Formula & Case & Theory & Remark & Molecular adsorption energy (negative if bound) [eV] \\
\hline
amorphous HfO$_{2}$ with 6.7 OH/nm² & trimethylindium adsorbed on a full inhibitor layer of (dimethylamino)trimethylsilane (bound by SiMe3(NMe2) + H* → SiC3H9* + C2H7N; 2.5 per nm²), in-plane cell area 1.19 nm² & rev-vdW-DF2//r2SCAN+rVV10 & not checked against measurements; one patch of a glass that a learned potential made & -0.34 \\